First-principles data

- 4H-SiC, (10-10) surface, H-terminated 5.3 Å slab: GGA-PBEsol surface energy relative to the bulk and H2 molecules -0.018 J/m²
- ordered Sn₀.₂₅Si₀.₇₅ (space group Pmn2₁), (100) surface, H-terminated 6.0 Å slab: PET-OMAD-S (machine-learned potential) surface energy relative to the bulk and H2 molecules 0.184 J/m²
- Si3Ge2Sn (space group P3m1), (11-20) surface, 4.1 Å film, hydrogen-capped: MACE-MPA-0 (machine-learned potential) surface energy relative to the bulk and H2 molecules 0.098 J/m²
- Si3GeSn2 (space group P3m1), (11-20) surface, 6.3 Å film, hydrogen-capped: GGA-PBE surface energy relative to the bulk and H2 molecules 0.169 J/m²